HSE12s run on Hf2Mn (space group C2/m, No. 12), on the lattice of Hf2Mo finished: D(E) averaged from about 0.2 eV below to about 0.2 eV above EF = 0.727 states/eV per atom, spin polarization near the Fermi level = -0.95 %, maximum local spin moment = 4.069 μB
PET-OMat-S (machine-learned potential) run on WRh7 (space group Fm-3m, No. 225) finished: minimum optical phonon frequency ω_min at the Γ point (imaginary modes negative) = 86.66 cm-1
WC run on TiFePd2 (space group I4/mmm, No. 139) (remark: doubtful) finished: D(E) averaged from about 0.2 eV below to about 0.2 eV above EF = 0.699 states/eV per atom, mean magnitude of the group velocity on the Fermi surface = 3.669 10⁵ m/s, spin polarization near the Fermi level = -44.67 %, maximum local spin moment = 2.683 μB
r2SCAN run on CuCd2ScTe4 (space group I-42m), on the lattice of CuCd2GaTe4 finished: modulus of rigidity (Hill average) = 10.55 GPa, VRH Young's modulus = 29.78 GPa, stiffness matrix element C11 = 64.87 GPa, stiffness matrix element C12 = 52.17 GPa, stiffness matrix element C13 = 51.25 GPa
r2SCAN run on ordered CdSe0.75Te0.25 (space group Cm, No. 8), +2.4% biaxial strain in the (100) plane, other dimensions held finished: conduction-band effective mass = 0.09 m0
HSE06 run on Ti2Al2WRu3 (space group P4mm) finished: D(E) averaged from about 0.2 eV below to about 0.2 eV above EF = 0.338 states/eV per atom, modulus of rigidity (Hill average) = 112.4 GPa, VRH Young's modulus = 288.9 GPa, stiffness matrix element C11 = 414.0 GPa, stiffness matrix element C12 = 128.7 GPa, stiffness matrix element C13 = 146.9 GPa
PBEsol run on TaW6Mo (space group P4/mmm) finished: D(E) averaged from about 0.2 eV below to about 0.2 eV above EF = 0.380 states/eV per atom, modulus of rigidity (Hill average) = 145.0 GPa, VRH Young's modulus = 375.6 GPa, stiffness matrix element C11 = 488.4 GPa, stiffness matrix element C12 = 236.2 GPa, stiffness matrix element C13 = 194.3 GPa
optB88-vdW run on SiSe2 (space group P-3m1, No. 164) finished: stiffness matrix element C33 = 33.91 GPa, stiffness matrix element C44 = 9.01 GPa, Poisson's ratio (Hill) = 0.240